Calculated properties

3C-SiC, Cr_Si, total magnetic moment 1 μB for q = +1 and 2 μB for q = 0
functional: HSE06
remark: such values missed their lab check
emission width at 0 K (electron capture at charge +1): 0.42 eV

Sn in bcc W at the Σ = 3 symmetric tilt boundary, GB plane (112), rotation axis [1-10], areal solute density 1/0.74 nm⁻²
functional: r²SCAN
remark: only its sign was checked against measurements
Rice-Wang change in the work of separation per solute atom (negative if embrittling) (solute at its most stable site on either fracture surface): -3.10 eV
change in the work of separation per area (solute at its most stable site on either fracture surface): -0.67 J/m²

amorphous Ga2O3, O atom (bonded to 3 Ga; 3.76 Å from the defect) (the higher in shift of 2 such) at interstitial H (charge +1; as a hydroxyl; nearest metals Ga at 2.4 Å, Ga at 2.4 Å, Ga at 2.6 Å, Ga at 2.7 Å and Ga at 3.4 Å)
functional: r²SCAN
remark: not checked against measurements; a learned potential made the glass; without the cell's charged background, about 0.2 eV higher per unit of positive charge; with the core hole its sign may differ
initial-state O 1s binding-energy shift (relative to its element's mean in the defect-free film): -0.10 eV
initial-state O 1s binding-energy shift (relative to the same atom without the defect): 0.08 eV

clean Si0.5Ge0.5(001)-2×1, strained to the lattice of Si (−2.0%), reaction PH3(g) → PH2* + H* (dissociative adsorption; PH2 goes to the Si atom and H to the Ge atom) at the two atoms of one dimer (bare Si and bare Ge), 2.36 nm² cell
functional: transition-state theory on r²SCAN+rVV10
remark: this method missed its lab check on barriers; one random arrangement of the alloy
log10 of the rate constant of crossing the barrier in s⁻¹ (from the adsorbed state, 1000 °C): 9.3

vapor-phase conversion of TaH3(CH3O)2 and AlH3 into TaH4(CH3O) and AlH2(CH3O) by exchange of ligands
functional: PBE0-D3(BJ)//ωB97X-D3(BJ)
remark: not checked against measurements
reaction enthalpy at 298 K: 72.0 kJ/mol

gas-phase conversion of GeH3NH2 to GeH2(NH2)2 via protonolysis by NH3 with release of H2
functional: PBE0-D3(BJ)//ωB97X-D3(BJ)
remark: the same calculation in ωB97M-V missed its lab check on activation energies
activation enthalpy at 298 K (from separated reactants, singlet path): 164.4 kJ/mol

zinc-blende GaP (space group F-43m), Te_P-Si_Ga associate, charge +1, spin 1/2, about C3v symmetry, nucleus: P with 4 Ga at 2.36 Å, 5.52 Å from the atom with the most spin, mean of 3 alike
functional: DD-PBE0 on HSE06 geometries
remark: this charge is never the stable one; the isotropic part lacks core polarization
isotropic ³¹P hyperfine coupling a: 45.0 MHz
axial ³¹P hyperfine coupling b (A∥ = a + 2b): 3.22 MHz

GaN(10-10), with one NH2 on each top Ga and one H on each top N, reaction N-H* + AlMe3 → N-AlMe2* + CH4 (first ligand exchange), 0.99 nm² cell
functional: r²SCAN+rVV10
remark: not checked against measurements
adsorption energy before reaction (negative if bound): -1.60 eV
reaction energy (from the separated reactants to the separated products): -2.13 eV
reaction energy (from the separated reactants to the separated products, at the best site found): -2.60 eV
reaction energy (from the separated reactants to the adsorbed products, before desorption): -2.31 eV
desorption energy of the gaseous product: 0.18 eV

gas-phase protolysis Co(tmeda)Cl2 + HN(CH3)2 → Co(N(CH3)2)(tmeda)Cl + HCl, tmeda: tetramethylethylenediamine
functional: ωB97M-V//ωB97X-D3(BJ)
remark: this method missed its lab check on transition metals' reaction enthalpies
reaction enthalpy at 298 K: 133.6 kJ/mol
Gibbs energy of reaction at 100 °C and 1 bar: 142.4 kJ/mol
Gibbs energy of reaction at 200 °C and 1 bar: 145.0 kJ/mol
Gibbs energy of reaction at 300 °C and 1 bar: 147.4 kJ/mol
Gibbs energy of reaction at 400 °C and 1 bar: 149.7 kJ/mol

HCl-mediated Ti–O bond scission in the TiO2 model cluster Ti(OH)F2-OTi(OH)3 in water, 3 additional explicit water molecules, 1 M pre-associated etchant, alternative to the lowest pathway found, incoming group binds to the metal first
functional: ωB97M-V/SMD//B3LYP-D4
remark: this method missed its lab check; the metal has fewer neighbors than in many solids, so may react far more easily than its film; the metal may hold too few waters; ωB97M-V's barriers on metals are below measured ones; forms with a further bridge, which can be much lower, were left out
Gibbs energy barrier at 25 °C (largest rise from the reactants or any minimum reached first): 47.3 kJ/mol

initially adsorbate-free Al(110) slab with O added at an areal density of 2.2 nm⁻², recoil ejection of Al from the surface, θ = 0° kick along the outward normal to Al, anchored by 6 Al-Al and 2 Al-O bonds, 1.29 Å below the highest atom, 0.90 nm² cell, 0 K
functional: r²SCAN+rVV10 on r²SCAN geometries
remark: the same calculation in r2SCAN missed its lab check on differences between elements' cohesive energies
frozen-atom removal energy (to take neutral Al far away with every atom frozen): 5.56 eV

HfN (space group Fm-3m), vacancy-mediated migration of Mg, substitutional on the Hf site, paired with V_Hf
functional: r²SCAN
remark: not checked against measurements; activation energies built on it missed their lab check
migration barrier (in all three dimensions): 4.44 eV
top of the highest hop in which the guest moves (above the lowest guest-vacancy pair): 2.48 eV

H3PO4-facilitated water attack on cluster-modeled SiO2 (Si(OSiH3)2Cl-OSiH3) with Si-O bond rupture in an aqueous medium, 3 additional explicit water molecules, 1 M etchant, associative mechanism
functional: PBE0-D3(BJ)/SMD//B3LYP-D4
remark: this method missed its lab check; a structure keeps a stray imaginary mode
Gibbs energy of the second transition state relative to the separated reactants (2 H transfers, 25 °C): 65.9 kJ/mol

h-BN (space group P63/mmc), B on N's site next to a vacancy of N, at the measured lattice, charge +1
functional: r²SCAN
remark: such values missed their lab check, which had only other elements
initial-state B 1s binding-energy shift from the perfect crystal (one atom 0.8 Å from the defect's centre): 0.91 eV
initial-state B 1s binding-energy shift from the perfect crystal (one atom 1.2 Å from the defect's centre): -1.54 eV
initial-state B 1s binding-energy shift from the perfect crystal (one atom 2.0 Å from the defect's centre): 2.92 eV
initial-state B 1s binding-energy shift from the perfect crystal (one atom 2.1 Å from the defect's centre): -0.44 eV
initial-state B 1s binding-energy shift from the perfect crystal (one atom 2.5 Å from the defect's centre): 1.54 eV
initial-state B 1s binding-energy shift from the perfect crystal (one atom 2.7 Å from the defect's centre): -0.51 eV

a-Si4O5N2, reaction Si-N + HCl → Si-Cl + H-N of one molecule with one Si-N bond, reaction at the bond whose TS lies lowest of those examined
functional: PBE0-D3(BJ) on r²SCAN+rVV10 geometries
remark: barely checked against measurements; a learned potential made the glass; probably about 0.2 eV too low, to judge by coupled cluster on molecules; the attacked bond doesn't fully break
activation barrier (from the molecule's lowest state beside the bond): 0.06 eV

AlSb (space group F-43m), Sb knock-on, PKA coordinated by 4 Al, 144-atom supercell, 0 K, recoil direction [0.17 -1 0.01], 48° from the direction to a bonded neighbor, impact parameter 1.8 Å with the Al atom 4.8 Å ahead
functional: r²SCAN molecular dynamics
remark: not checked against measurements; from the kinematics of one head-on collision with a free atom
minimum H ion energy to give the threshold recoil (for any lasting damage): 421 eV
minimum He ion energy to give the threshold recoil (for any lasting damage): 111 eV
minimum B ion energy to give the threshold recoil (for any lasting damage): 45.7 eV
minimum F ion energy to give the threshold recoil (for any lasting damage): 29.3 eV
minimum Ar ion energy to give the threshold recoil (for any lasting damage): 18.4 eV
minimum As ion energy to give the threshold recoil (for any lasting damage): 14.5 eV